DFT results

formula & symmetry & system & theory & remark & result \\
\hline
Na2SrSbF & #123 & constrained to the Na2SrBiF lattice & r2SCANh & - & calculated lowest direct band-gap energy E_dir 1.947 eV \\
Ba2CaPb3S6 & #12 & - & LDA & doubtful: it includes the strain energy of another functional's geometry & enthalpy of formation -1.40 eV atom⁻¹ \\
Ba2CuZnAl2 & #187 & - & PET-OMAD-S (machine-learned potential) & without LO-TO splitting & highest phonon wavenumber at q = 0 (without LO–TO splitting) 265 cm^-1 \\
InAl4AsSb4 & #160 & under uniaxial strain of -1.5% in the [11-20] direction & r²SCAN & without LO-TO splitting & highest phonon wavenumber at q = 0 (without LO–TO splitting) 356 cm^-1 \\